Computed values

Compound	Space group	System	Method	Remark	Result
YAu2Al2	I4/mmm	-	r²SCAN	-	formation energy -0.79 eV per atom
AlCoMnB2	Amm2	-	SevenNet-l3i5 (machine-learned potential)	-	bulk elastic modulus 256 GPa
(001)-oriented SnMgSr surface	Pnma	4.4 Å film	GGA-PBEsol	-	calculated bandgap energy 0.62 eV
Sc5GeS4	I4/m	(110) surface, 11.7 Å film	r2SCAN+D3(BJ)-ATM	-	N(E) within ~0.2 eV of EF 0.493 states/eV per atom
Rh2LaB2N	I4/mmm	oxygen-for-nitrogen substitution, 1 in 5	r2SCAN+D3(BJ)-ATM	-	N(E) within ~0.4 eV of EF 0.175 states/eV per atom
Pd2Ge3	Pnma	-	vdW-DF2	doubtful: it includes the strain energy of another functional's geometry	formation energy -0.06 eV per atom
SnMg4GeO8	F-43m	-	GGA-PBEsol	-	static k value 9.4
Pt5SSe5Te4	P3m1	-	HISS	-	N(E) within ~0.4 eV of EF 0.203 states/eV per atom